transition-state theory on rev-vdW-DF2//r²SCAN+rVV10 predicts that the reaction HfCl3* → HfCl2* + Cl* (further dissociation; following HfCl4 → HfCl3* + Cl*; the grafted Hf is bonded to three N of the surface) on bare β-Si3N4(0001) (1.50 nm² cell) (remark: not checked against measurements) has a lg(k/s⁻¹) at 100 °C of 3.0, a lg(k/s⁻¹) at 200 °C of 5.0, a lg(k/s⁻¹) at 300 °C of 6.4 and a lg(k/s⁻¹) at 400 °C of 7.3.

transition-state theory on ωB97M-V//r²SCAN+rVV10 with a CCSD(T) cluster correction predicts that the reaction H* + H* → H2(g) (recombinative desorption) with one atom from each of two neighbouring top atoms that aren't dimerised (SiH-H and GeH-H) on (2×1) phase of H-covered Si(001) (2.36 nm² cell) (remark: r2SCAN+rVV10 missed its lab check on barriers; a lower path may exist) has a lg(k/s⁻¹) at 400 °C of -6.1, a lg(k/s⁻¹) at 600 °C of -1.6, a lg(k/s⁻¹) at 800 °C of 1.2 and a lg(k/s⁻¹) at 1000 °C of 3.2.